## Ge, F interstitial migration, singly negative
RPA+ on r2SCAN's orbitals results
remark: not checked against measurements
migration barrier (in all three dimensions): 0.67 eV

## tetragonal La2MoO6 in #142, (112) face, O-terminated, with 2 La beneath, from the bulk band edges
r2SCAN results
ionization potential: 5.51 eV

## hexagonal NbMnGe in #189, (10-10) face, terminated by half a plane of Mn, with Ge beneath
r2SCAN results
work function: 4.17 eV

## In2(CN2)3 in R-3c, In on N's site
r2SCAN with HSE06 band edges results
zero phonon line (electron capture at charge +4): 1.94 eV
relaxation energy (electron capture at charge +4): 0.63 eV
mean phonon energy (electron capture at charge +4): 33 meV
lower bound on the Huang Rhys factor (electron capture at charge +4): 19.0
classical barrier to nonradiative capture (electron capture at charge +4): 0.69 eV
emission peak if radiative (electron capture at charge +4): 1.31 eV

## hexagonal BaGeTeO6 in #188, Te interstitial
r2SCAN with HSE06 band edges results
transition level above valence band (+4/+3): 0.94 eV
transition level below conduction band (+4/+3): 4.01 eV
transition level above valence band (+3/+2): 1.32 eV
transition level below conduction band (+3/+2): 3.63 eV
transition level above valence band (+2/+1): 2.92 eV
transition level below conduction band (+2/+1): 2.03 eV

## tetragonal Fe2B, (100) face, terminated by half a plane of B, with Fe beneath
r2SCAN results
tensile surface stress averaged over directions: 1.6 N/m

## tetragonal SrAgTeF in #129, (100) face, SrAgTeF-terminated, with SrAgTeF beneath, from the bulk band edges
r2SCAN results
ionization potential: 4.07 eV

## SbBiSe3 in #62, random mixed crystal
HSE06 results
calculated band gap: 1.46 eV

## monoclinic Be2Ge2As3P in #5, Be monovacancy
r2SCAN with HSE06 band edges results
unpaired electrons (charge +2): 0.00
unpaired electrons (charge +1): 1
unpaired electrons (charge 0): 0.00
unpaired electrons (charge -1): 1
unpaired electrons (charge -2): 0.00

## VxNb1−xPt2 (x = 0.25) in #71, random mixed crystal
r2SCAN results
formation energy: -0.72 eV/atom

## monoclinic Ti2Ir2BiAs in #6, Ir monovacancy, position 1a, x/a = 0.74, y/b = 0, z/c = 0.01
HSE06 results
transition level above valence band (+1/0): 0.66 eV
transition level below conduction band (+1/0): 0.59 eV
transition level above valence band (0/-1): 0.94 eV
transition level below conduction band (0/-1): 0.30 eV
transition level above valence band (-1/-2): 1.09 eV
transition level below conduction band (-1/-2): 0.15 eV

## alpha-quartz SiO2 in P3221, C on Si's site next to interstitial Li
HSE06 results
remark: C_Si–Li_i can rearrange into a lower defect; shallow levels aren't counted
highest stable charge: 1 e
lowest stable charge: -1 e

## monoclinic Sr2TiO(PO4)2 in #9, Cl at the O position, position 4a, x/a = 0.0, y/b = 0.21, z/c = 0.0
r2SCAN with HSE06 band edges results
remark: further charges may be stable
zero phonon line (hole capture at charge 0): 3.49 eV
relaxation energy (hole capture at charge 0): 0.94 eV
mean phonon energy (hole capture at charge 0): 88 meV
lower bound on the Huang Rhys factor (hole capture at charge 0): 10.6
classical barrier to nonradiative capture (hole capture at charge 0): 1.74 eV
emission peak if radiative (hole capture at charge 0): 2.55 eV

## orthorhombic SrSnS3 in #62, (001) face, S-terminated, with Sn beneath, from the bulk band edges
r2SCAN results
ionization potential: 7.02 eV

## zircon (ZrSiO4), Al at the Si position complexed with N at the O position
PBE0 results
remark: Al_Si–N_O(+6) has rearranged away from the named sites; Al_Si–N_O(+6) may not be converged; N_O(+5) can rearrange into a lower defect; N_O(+5) may not be converged; the host may rearrange around N_O(+5)
binding energy (positive if they attract) (Al_Si(+1) + N_O(+5) → Al_Si–N_O(+6)): 5.52 eV

## chalcopyrite CdGeP2, (001) face, terminated by half a plane of P, with CdGe beneath, from the bulk band edges
HSE06 results
ionization potential: 5.72 eV

## monoclinic Fr2ZrW3O12 in #5, Fr monovacancy, optimal growth conditions for forming the defect
r2SCAN with HSE06 band edges results
formation energy with Fermi level in mid gap: 0.90 eV

## BiCuPdSe3 in P212121, Se vacancy, site 4a at 0.23 0.13 0.91, in the growth that favours it most
r2SCAN with HSE06 band edges results
remark: further charges may be stable
formation energy with Fermi level in mid gap: 1.57 eV

## double perovskite Sr2MgMoO6 in #87, Mg-on-Sr antisite defect, optimal growth conditions for forming the defect
r2SCAN with HSE06 band edges results
formation energy with Fermi level in mid gap: 2.15 eV

## monoclinic InGaZnO4 in #10, N at the O position, alloy with ordered site occupancy
PBE0 results
remark: N_O(+5) may not be converged; N_O(+4) may not be converged
transition level above valence band (+5/+4): 0.57 eV

## Sr3Si2As4 in C2/c, (11-1) surface, ending in SrAs over Sr, from the bulk band edges
r2SCAN+rVV10 results
electron affinity: 1.59 eV

## monoclinic Bi14O16(SeO4)5 in #5
r2SCAN results
calculated least direct gap: 3.06 eV
calculated band gap with spin-orbit coupling: 2.68 eV

## monoclinic C14H10Li2O6 in #14, (10-3) face, terminated by H (out of C2H2O), with H (out of C2H2), C (out of C2H2O4), half a plane of C2H2, C, O (out of C2H2O), LiC, C2H2 (out of C2H2O), C4H4O4 (out of C6H6O4), C, C2HO (out of C2H2O) and LiC beneath, from the bulk band edges
r2SCAN+rVV10 results
ionization potential: 5.15 eV

## monoclinic Zn3TeS2 in #9, Te-on-Zn antisite defect, position 4a, x/a = 0.04, y/b = 0.4, z/c = 0.03
r2SCAN with HSE06 band edges results
zero phonon line (electron capture at charge +1): 1.53 eV
relaxation energy (electron capture at charge +1): 0.51 eV
mean phonon energy (electron capture at charge +1): 18 meV
classical barrier to nonradiative capture (electron capture at charge +1): 0.50 eV
emission peak if radiative (electron capture at charge +1): 1.02 eV
emission width at 300 K (electron capture at charge +1): 0.39 eV

## DyPS4 in I41/acd, Ca on Dy's site, site 8a at 0 0.25 0.38, in the growth that favours it most
r2SCAN with HSE06 band edges results
remark: further charges may be stable
formation energy with Fermi level in mid gap: -0.13 eV

## m-HfO2, Ba at the Hf position complexed with W at the Hf position
HSE06 results
remark: the host may rearrange around Ba_Hf–W_Hf(+2); the host may rearrange around Ba_Hf–W_Hf(+3)
transition level above valence band (+3/+2): 0.33 eV
transition level below conduction band (+3/+2): 5.36 eV

## tetragonal MnGaGe in #129, dilute Sb impurity
r2SCAN results
remark: it replaces Ge
heat of solution at saturation: 0.56 eV
change of volume: 10.5 Å³ per solute atom

## Mg3HgO4 in Cmmm, interstitial Mg
r2SCAN with HSE06 band edges results
remark: further charges may be stable
transition level above valence band (+2/+1): 2.11 eV
transition level below conduction band (+2/+1): 0.04 eV
transition level below conduction band (+1/0): 0.01 eV

## hexagonal W3Se4S2 in #187, Sm at the W position, 1a site (0, 0, 0), most favorable growth conditions for the defect
r2SCAN+rVV10 with HSE06 band edges results
remark: further charges may be stable; The perfect crystal gains by a distortion that a defect or a carrier set off in another calculation, so it is probably unstable at 0 K, and these numbers are for the undistorted form
formation energy with Fermi level at valence band top (charge 0): 4.00 eV
formation energy with Fermi level at valence band top (charge -1): 4.11 eV

## rhombohedral ZnAlAsS in #160, S-on-As antisite defect
HSE06 results
transition level above valence band (+1/0): 2.24 eV
transition level below conduction band (+1/0): 0.03 eV

## triclinic Cd(CH4N2S)2(SCN)2·2H2O in #2, S monovacancy, Wyckoff position 2i (0.24, 0.66, 0.04), chemical potentials set by the decomposition products
r2SCAN+rVV10 with HSE06 band edges results
remark: further charges may be stable
formation energy with Fermi level at valence band top (charge 0): 1.33 eV

## HoAl3(BO3)4 in R32, Be on B's site, site 9e at 0.44 0 0.5, in the growth that favours it most
r2SCAN with HSE06 band edges results
remark: further charges may be stable
formation energy with Fermi level in mid gap: 0.33 eV